Calculations on the (100) surface of Ni2GaAs (space group Pmn21) (3.4 Å film) with GGA-PBE yield a density of states within about 0.2 eV of the Fermi level of 0.790 states/eV per atom.
Calculations on the (010) surface of C54 TiSi2 (space group Fddd) (4.1 Å film) with LDA yield a density of states within about 0.2 eV of the Fermi level of 0.720 states/eV per atom.
Calculations on a (112̄0) slab of hcp Ir (8.3 Å film) with LDA yield a density of states within about 0.2 eV of the Fermi level of 1.218 states/eV per atom.
Calculations on a (010) slab of orthorhombic ordered W₀.₂₅Mo₀.₇₅ (space group Immm) (6.7 Å film) with GGA-PBE yield a density of states within about 0.2 eV of the Fermi level of 0.959 states/eV per atom.
Calculations on a (112̄0) slab of hcp Re (space group P6₃/mmc) (4.1 Å film) with GGA-PBEsol yield a density of states within about 0.2 eV of the Fermi level of 1.208 states/eV per atom.
Calculations on rhombohedral Li₅Bi (space group R32) with GGA-PBEsol yield a density of states within about 0.2 eV of the Fermi level of 0.395 states/eV per atom.
Calculations on monoclinic HfPtS₂Te₂ (space group Pm) with r2SCAN+rVV10 yield a density of states within about 0.2 eV of the Fermi level of 0.125 states/eV per atom.
Calculations on a film with its surfaces parallel to the (110) planes of CuAl (about 10 Å thick, with Bi for the outermost Al) with LDA yield a density of states within about 0.2 eV of the Fermi level of 0.449 states/eV per atom.
With GGA-PBEsol, we obtain for rhombohedral LaNi₂Si (space group R3̄m) a density of states within about 0.2 eV of the Fermi level of 0.707 states/eV per atom and a mean Fermi velocity of 4.257 10⁵ m/s.
Calculations on a (010) slab of orthorhombic LiSr₂Ge₃ (space group Pnnm) (11.7 Å film) with GGA-PBEsol yield a density of states within about 0.2 eV of the Fermi level of 0.205 states/eV per atom.
With r²SCAN, we obtain for a (100) slab of FeB-type TiSi (13.1 Å film) a density of states within about 0.2 eV of the Fermi level of 0.474 states/eV per atom.
With vdW-DF-C09, we obtain for a (110) slab of tetragonal CoAgAl₂ (space group P4/mmm) (8.1 Å film) a density of states within about 0.2 eV of the Fermi level of 0.483 states/eV per atom and a largest spin moment on one atom of 0.001 μB.
Calculations on a (101̄0) slab of hexagonal TaSiC₂ (space group P6₃mc) (5.6 Å film) with GGA-PBE yield a density of states within about 0.2 eV of the Fermi level of 0.405 states/eV per atom.
With GGA-PBE, we obtain for the (010) surface of BaCoMnGe2 (space group Fdd2) (5.3 Å film) (remark: doubtful) a density of states within about 0.2 eV of the Fermi level of 0.507 states/eV per atom and a spin polarisation near the Fermi level of 24.59 %.
With PW91, we obtain for a (001) slab of orthorhombic TiB (space group Pnma) (9.1 Å film) a density of states within about 0.2 eV of the Fermi level of 0.723 states/eV per atom.
With GGA-PBEsol, we obtain for a (101̄0) slab of V₂AlC MAX phase (space group P6₃/mmc) (12.5 Å film) a density of states within about 0.2 eV of the Fermi level of 0.717 states/eV per atom.